NH3-assisted hydrolysis of the Si–N bond in the silicon nitride cluster model SiF3-N(SiH3)2 in aqueous solution, 3 additional explicit H₂O, etchant at 1 mol L⁻¹, associative reaction path; LC-ωPBE-D3(BJ)/SMD//B3LYP-D4 (remark: this method missed its lab check); Gibbs energy of the reactant complex relative to the separated reactants (25 °C): 35.4 kJ/mol; Gibbs energy of the first intermediate relative to the separated reactants (adduct, 25 °C): 3.1 kJ/mol; Gibbs energy of the second intermediate relative to the separated reactants (adduct, 25 °C): -44.3 kJ/mol; Gibbs energy of the third transition state relative to the separated reactants (H transfer, 25 °C): 10.0 kJ/mol; Gibbs energy of the third intermediate relative to the separated reactants (adduct, 25 °C): 3.0 kJ/mol; Gibbs energy of the fourth transition state relative to the separated reactants (Si-N breaks and H transfer, 25 °C): 2.2 kJ/mol
the aqueous cleavage of the Si-O bond of Si(CH3)3-OSi(OH)3 (a cluster model of a silylated oxide or low-k film) by HF with acetic acid, 3 further explicit waters, etchant at 1 mol/L, its parts already together, associative path; ωB97M-V/SMD//B3LYP-D4 (remark: this method missed its lab check); Gibbs energy of the reactant complex relative to the separated reactants (25 °C): 12.6 kJ/mol; Gibbs energy of the first transition state relative to the separated reactants (Si-F forms and 2 H transfers, 25 °C): 88.6 kJ/mol; Gibbs energy of the intermediate relative to the separated reactants (adduct, 25 °C): 88.2 kJ/mol; Gibbs energy of the second transition state relative to the separated reactants (Si-O breaks and 3 H transfers, 25 °C): 92.0 kJ/mol; Gibbs energy of the product complex relative to the separated reactants (25 °C): 7.3 kJ/mol
zirconium silicate model compound Si(OH)3-OZr(OH)3 undergoing Si–O rupture through acidic hydrolysis with H3O⁺ in aqueous medium, 3 additional explicit H₂O, etchant at 1 mol L⁻¹, associative reaction path; ωB97M-V/C-PCM//B3LYP-D4 (remark: this method missed its lab check; includes the metal's uptake of water; the metal may hold too few waters; forms with a further bridge, which can be much lower, were left out); Gibbs energy of the reactant complex relative to the separated reactants (25 °C): -76.7 kJ/mol; Gibbs energy of the first transition state relative to the separated reactants (Si-O forms, 25 °C): 1.0 kJ/mol; Gibbs energy of the first intermediate relative to the separated reactants (adduct, 25 °C): -8.9 kJ/mol; Gibbs energy of the second intermediate relative to the separated reactants (adduct, 25 °C): -23.6 kJ/mol; Gibbs energy of the third transition state relative to the separated reactants (Si-O breaks, 25 °C): -9.7 kJ/mol; Gibbs energy of the product complex relative to the separated reactants (25 °C): -53.8 kJ/mol
water attack on cluster-modeled SiO2 (Si(OH)3-OSi(OH)3) with Si-O bond rupture in aqueous solution, no further explicit waters, etchant at 1 mol/L, associative path; PBE0-D3(BJ)/SMD//B3LYP-D4 (remark: this method missed its lab check); Gibbs energy of the reactant complex relative to the separated reactants (25 °C): -0.7 kJ/mol; Gibbs energy of the first transition state relative to the separated reactants (Si-O forms, 25 °C): 96.7 kJ/mol; Gibbs energy of the intermediate relative to the separated reactants (adduct, 25 °C): 92.1 kJ/mol; Gibbs energy of the second transition state relative to the separated reactants (Si-O breaks and H transfer, 25 °C): 133.5 kJ/mol; Gibbs energy of the product complex relative to the separated reactants (25 °C): 21.2 kJ/mol
aqueous cleavage of the Si-O bond of Si-OH at a corner of the cage Si4O6, whose other corners bear H (a cluster model of SiO2) by HF2⁻, 3 additional explicit H₂O, etchant at 1 mol L⁻¹, associative reaction path; LC-ωPBE-D3(BJ)/SMD//B3LYP-D4 (remark: this method missed its lab check); Gibbs energy of the reactant complex relative to the separated reactants (25 °C): 18.6 kJ/mol; Gibbs energy of the first transition state relative to the separated reactants (Si-F forms and H transfer, 25 °C): 41.3 kJ/mol; Gibbs energy of the first intermediate relative to the separated reactants (adduct, 25 °C): 10.4 kJ/mol; Gibbs energy of the second transition state relative to the separated reactants (Si-O forms and H transfer, 25 °C): 26.6 kJ/mol; Gibbs energy of the second intermediate relative to the separated reactants (adduct, 25 °C): 8.5 kJ/mol; Gibbs energy of the third transition state relative to the separated reactants (Si-O breaks and H transfer, 25 °C): 26.9 kJ/mol
the aqueous cleavage of the Si-H bond of SiH(SiH3)2-H (a cluster model of silicon) by water, 2 further explicit waters, in pure water, direct path with no adduct; LC-ωPBE-D3(BJ)/SMD//B3LYP-D4 (remark: this method missed its lab check); Gibbs energy of the reactant complex relative to the separated reactants (25 °C): 24.7 kJ/mol; Gibbs energy of the transition state relative to the separated reactants (Si-O forms, Si-H breaks and 3 H transfers, 25 °C): 148.6 kJ/mol; Gibbs energy of the product complex relative to the separated reactants (25 °C): -23.4 kJ/mol
OH⁻-induced splitting of GeH3-SnH3 (GeSn model cluster) at its Ge–Sn bond under aqueous conditions, direct reaction in 1 M etchant without forming an adduct, 3 extra explicit solvent waters; PBE0-D3(BJ)/SMD//B3LYP-D4 (remark: this method missed its lab check); Gibbs energy of the reactant complex relative to the separated reactants (25 °C): 29.5 kJ/mol; Gibbs energy of the first transition state relative to the separated reactants (Ge-O forms and Ge-Sn breaks, 25 °C): 72.2 kJ/mol; Gibbs energy of the intermediate relative to the separated reactants (with the bond broken and a new group on the center, 25 °C): 56.9 kJ/mol; Gibbs energy of the second transition state relative to the separated reactants (H transfer, 25 °C): 102.6 kJ/mol; Gibbs energy of the product complex relative to the separated reactants (25 °C): 53.5 kJ/mol
H2SO4-assisted hydrolysis of the Si–O bond in the SiO2 cluster model Si(OSiH3)F2-OSiH3 in aqueous solution, 3 extra explicit H2O, [preassociated etchant] = 1 M, associative mechanism; ωB97M-V/SMD//B3LYP-D4 (remark: this method missed its lab check); Gibbs energy of the reactant complex relative to the separated reactants (25 °C): 32.0 kJ/mol; Gibbs energy of the first transition state relative to the separated reactants (Si-O forms, 25 °C): 55.9 kJ/mol; Gibbs energy of the first intermediate relative to the separated reactants (adduct, 25 °C): 46.9 kJ/mol; Gibbs energy of the second transition state relative to the separated reactants (2 H transfers, 25 °C): 56.8 kJ/mol; Gibbs energy of the second intermediate relative to the separated reactants (adduct, 25 °C): 49.6 kJ/mol; Gibbs energy of the third transition state relative to the separated reactants (Si-O breaks, 25 °C): 58.9 kJ/mol